ruarsite (RuAsS) by r2SCAN+SOC (remark: The undoped crystal's own electrons and holes change the coefficient by 10 μV/K or more up to 10¹⁹ per cm³ at 900 K, and the second set's often at heavier doping and lower temperature too. Those values hang on the gap, and on giving electrons and holes the same relaxation time. r2SCAN usually makes a gap too narrow. HSE06 gives these bands a gap of 1.51 eV) -> undoped carriers of each sign (600 K) 2.1e+16 per cm³, undoped carriers of each sign (900 K) 1.3e+18 per cm³
PtS$_4$F (P$\bar{1}$) by r2SCAN+SOC -> undoped carriers of each sign (900 K) 4.4e+15 per cm³
Zn$_2$Ge$_2$AsP$_3$ (C2) by HSE06+SOC -> undoped carriers of each sign (900 K) 1.6e+15 per cm³
ordered Sn$_{0.5}$Ge$_{0.5}$S (Pmc2$_1$) by HSE06+SOC -> undoped carriers of each sign (600 K) 1.8e+14 per cm³, undoped carriers of each sign (900 K) 2.6e+16 per cm³
Hf$_3$Ni$_4$Sb$_4$ (I$\bar{4}$2m) by r2SCAN+SOC (remark: The undoped crystal's own electrons and holes change the coefficient by 10 μV/K or more up to 10¹⁸ per cm³ at 600 K and up to 10¹⁹ at 900 K, and the second set's often at heavier doping and lower temperature too. Those values, of which some even have their sign reversed, hang on the gap, and on giving electrons and holes the same relaxation time. HSE06 gives these bands a gap of 0.84 eV) -> undoped carriers of each sign (600 K) 1.5e+17 per cm³, undoped carriers of each sign (900 K) 3.7e+18 per cm³
AgHg$_2$AlSe$_4$ (I$\bar{4}$2m) by HSE06+SOC -> undoped carriers of each sign (600 K) 2.5e+15 per cm³, undoped carriers of each sign (900 K) 1.1e+17 per cm³
TlAlSe2 (I4/mcm) by HSE06+SOC -> undoped carriers of each sign (600 K) 1.6e+16 per cm³, undoped carriers of each sign (900 K) 3.8e+17 per cm³
half-Heusler MgCuSb by HSE06+SOC -> undoped carriers of each sign (300 K) 4.7e+20 per cm³, undoped carriers of each sign (600 K) 4.9e+20 per cm³, undoped carriers of each sign (900 K) 5.2e+20 per cm³